DFT results

[r²SCAN+rVV10] Si(OEt)4 adsorbed on Si(111), with one Cl on each top Si atom, adsorbed as the whole molecule, 0.87 per square nanometre: minimum nonbonded O(ads)···Cl(surf) distance = 3.22 Å